Calculated properties

When Y₃Ni₂Pd (P4/mmm) is calculated with r²SCAN, the energy of formation is -0.50 eV/atom.
We ran r²SCAN on Sr₄AgZn₃ (Pmm2) (remark: metallic, and in good metals electrons carry most of the heat) and found that its bulk over shear modulus is 2.70, its longitudinal sound speed is 3.06 km/s, its transverse sound speed is 1.52 km/s, its mean sound speed is 1.71 km/s, its Debye temperature is 161 K and its minimum lattice thermal conductivity is 0.34 W/(m K).
When K₃Na₂IrO₆ (C2/m) is calculated with r²SCAN, the field gradient Vzz (Na) is 1.14 ×10²¹ V/m², the field gradient's asymmetry (Na) is 0.25, the quadrupole coupling size (Na) is 2.87 MHz and the highest NQR line (Na) is 1.45 MHz.
When Sc₂Ni₁₅Cu₂ (R3̄m) is calculated with r²SCAN, the resistivity times mean free path along worst axis is 13.5 ×10⁻¹⁶ Ω m² and the spin polarisation of current is 36 %.